Calculated properties

U2SiGeO7N in C2, middle pair / MACE-MPA-0 (machine-learned potential) / energy of the pair relative to the two isolated defects 0.059 eV
BeP2 in C2/c, Rh substituting for P (site 1 of 5), 1 in 16 / PBEsol+DMFT / maximum long-time d-shell magnetic moment in the paramagnetic phase 0.000 μ_B / largest instantaneous d-shell magnetic moment 0.990 μ_B
AgCuIn2Te4 in I-42m, No. 121, (100) facet, 15.8 Å slab / r²SCAN / VBM depth below vacuum 5.30 eV
SnPtSe4 in P-3m1, No. 164, point defect Sb_Se (site 4 of 4), site fraction 1/24 / rVV10 / density of states within about 0.4 eV of the Fermi energy 0.297 states/eV per atom
MoCr2 in P63/mmc, neutral C interstitial, 36-atom cell, Cr-rich / BEEF-vdW (remark: doubtful: it includes the strain energy of another functional's geometry) / formation enthalpy 0.56 eV
Y8Zn2In in C2/m / PET-OMAD-S (machine-learned potential) / formation energy from the elements -0.22 eV atom⁻¹
Ga3N2As in P3m1, No. 156, point defect V_N× (site 3 of 4), 36 atoms per supercell / r²SCAN / average nearest-neighbor outward relaxation at the defect site -0.032 angstrom / largest displacement magnitude among host-lattice atoms 0.250 angstrom
Mg5Ga4Al4 in I4/m, No. 87, (100) facet, 7.7 Å slab / BEEF-vdW / calculated band gap 0.00 eV
Hf5NbRh4 in P4/mmm, (110) surface, 4.7 Å film / GGA-PBEsol / density of states within about 0.2 eV of the Fermi energy 0.850 states/eV per atom
SnGe in C2/m / r²SCAN / mean atomic volume 28.7 Å3/atom
VSn3S6Se2 in P2/m, No. 10 / PBEsol+DMFT / maximum long-time d-shell magnetic moment in the paramagnetic phase 0.981 μ_B / largest instantaneous d-shell magnetic moment 1.937 μ_B
LaIrSiP in P4/nmm, No. 129, point defect Cu_Ir, site fraction 1/8 / PET-OMat-S (machine-learned potential) / substitution energy 1.86 eV